Computed values

We ran PBEsol on Ga3AlN2P2 in R3m and found that its compression modulus is 111 GPa.
We ran PBEsol on BaO in F-43m and found that its compression modulus is 55 GPa. When BaO (NaCl type, Fm-3m) is measured, the bulk modulus is 69 GPa.
We ran PBEsol on YInBi2 in #123 and found that its compression modulus is 54 GPa.
When TaRu6Ga5 in Cmmm is calculated with PET-MAD-S 1.6 (machine-learned potential), the compression modulus is 189 GPa.